SiO2 on (001)-oriented Si with 1.5% compressive biaxial strain applied, Si atom (bonded to 3 Si at 2.35 to 2.51 Å; 2.0 Å from the defect's centre; 6.2 Å into the Si from the interface) at a Si vacancy (charge 0; 7.7 Å into the Si from the interface) in a stack
functional: PBEsol ΔSCF on HSE06 geometries
remark: atoms' shifts narrowly missed their lab check; one small model of the interface; the frozen core made Si's shifts 12% too large in test molecules
Si 2p core-level binding-energy shift ΔEB from the average peak position inside the pristine silicon: 0.10 eV
initial-state contribution to the Si 2p core-level shift relative to the mean line position inside the defect-free Si: 0.49 eV
final-state contribution to the Si 2p core-level shift relative to the mean line inside defect-free Si: -0.39 eV

SiO2/4H-SiC stack with (0001) and (000-1) interfaces, Si atom (bonded to 1 O at 1.64 Å, 2 C at 1.90 to 1.98 Å and 1 Si at 2.40 Å; 1.9 Å from the defect's centre; 0.6 Å into the 4H-SiC from the interface at the Si face (0001) of 4H-SiC) at a C vacancy (charge -2; 1.3 Å into the 4H-SiC from the interface at the Si face (0001) of 4H-SiC) in a stack
functional: HSE06 ΔSCF
remark: atoms' shifts narrowly missed their lab check; one small model of the interface; the frozen core made Si's shifts 12% too large in test molecules
EB(Si 2p) − ⟨EB⟩(Si 2p inside defect-free 4H-SiC): -1.35 eV

HfO2/SiO2 bilayer on (001)-oriented Si0.75Ge0.25 epitaxially strained to the Si lattice, Si atom (bonded to 1 H at 1.55 Å, 2 Si at 2.36 to 2.38 Å and 1 P at 2.37 Å; bonded to the added H and P; 1.3 Å into the Si0.75Ge0.25 from the Si0.75Ge0.25/SiO2 interface at the channel's upper face) at P on Si's site with added H (charge 0; 1.9 Å into the Si0.75Ge0.25 from the Si0.75Ge0.25/SiO2 interface at the channel's upper face) in a stack
functional: r2SCAN ΔSCF on HSE06 geometries
remark: atoms' shifts narrowly missed their lab check; one small model of the interface; the alloy is an ordered stand-in; the frozen core made Si's shifts 12% too large in test molecules
Si 2p binding energy minus its average over interior sites of the Si0.75Ge0.25 without the defect: 0.28 eV

SiO2/Si3N4 interface, Si atom (bonded to 1 O at 1.71 Å, 3 N at 1.75 to 1.81 Å and 1 Se at 2.44 Å; bonded to the added Se; 2.0 Å into the amorphous Si3N4 from the interface) at an N dangling bond (backed by two Si) with Se in place of the N (charge -2; 3.7 Å into the amorphous Si3N4 from the interface) in a stack
functional: PBEsol ΔSCF on HSE06 geometries
remark: atoms' shifts narrowly missed their lab check; one small model of the interface; atoms move off their sites; the frozen core made Si's shifts 12% too large in test molecules
Si 2p binding energy shift relative to the average inside the defect-free amorphous Si3N4: -1.47 eV
initial-state (IS) core-level shift ΔEIS of Si 2p, with the mean binding energy inside the defect-free amorphous Si3N4 taken as zero: -1.41 eV
core-hole screening part of the silicon 2p XPS peak shift from the mean position inside the defect-free amorphous Si3N4 layer: -0.06 eV